DFT results

r2SCAN meta-GGA run on InNTi2 [R3m] finished: formation energy = -1.19 eV per atom
r2SCAN meta-GGA run on Fe6GeMn [P-6m2] finished: formation energy = 0.06 eV per atom
r2SCAN meta-GGA run on B3Be4CsO9 [Pnma] finished: formation energy = -2.78 eV per atom
r2SCAN meta-GGA run on Mg14VZn [P-6m2] finished: formation energy = 0.04 eV per atom
r2SCAN meta-GGA run on LaAg3Ga [Cm] finished: formation energy = -0.28 eV per atom
r²SCAN+U run on K2NiPd2O6 [C2/m] finished: formation energy = -1.15 eV per atom
r²SCAN+rVV10 run on AsSn5Te4 [I4/mmm] finished: formation energy = -0.20 eV per atom
r2SCAN meta-GGA run on BaMnP2S8 [P-3] finished: formation energy = -0.76 eV per atom